First-principles data

Formula	Symmetry	System	Theory	Remark	Surface energy γ [J/m^2]
MgCu2Se2(11-20) surface	#166	3.9 Å thick	DFT (PBEsol)	-	0.40
YCo2Zn(11-20) surface	#160	4.0 Å thick	PBEsol+SOC	-	1.71
LiAlSi2O6	C2/c	(001) surface, 9.8 Å film	HSE06 hybrid DFT	-	1.47
Ti4SiBi2	I4/mcm	(101) surface, 11.1 Å film	r2SCAN meta-GGA	-	1.45
Ba6CaMg(100) surface	#139	6.4 Å thick	MACE-MPA-0 (machine-learned potential)	-	0.26
HfZr2TiN4	P4mm	(110) surface, 6.7 Å film	optB88-vdW	doubtful: it includes the strain energy of another functional's geometry	1.71
SrCa3Zn(010) surface	#8	8.2 Å thick	r2SCAN meta-GGA	-	0.56
CdHg4S5(010) surface	#8	8.3 Å thick	Stillinger-Weber (force field)	-	0.71
InSbTe2(11-20) surface	#160	10.7 Å thick	PET-OMat-S (machine-learned potential)	-	0.21
Hg2STe(110) surface	#122	6.6 Å thick	PBEsol+D3(BJ)	doubtful: it includes the strain energy of another functional's geometry	0.49
TiCrMnAl(110) surface	#216	4.2 Å thick	DFT-LDA	doubtful: it includes the strain energy of another functional's geometry	2.68
HfTiNi2(010) surface	#11	9.9 Å thick	r2SCAN meta-GGA	-	2.30